At the RPBE level, W diffusion along the Σ7 (0001) twist grain boundary in hcp Ru (remark: the same calculation in r2SCAN missed its lab check) shows an Ea along [31̄2̄0], with any defect formation energy included of 3.27 eV, an Ea along [1̄54̄0], with any defect formation energy included of 3.27 eV, an activation energy in the easiest direction minus the bulk value of -1.64 eV and an activation energy in the easiest direction minus the bulk value, plus the segregation energy of -1.75 eV.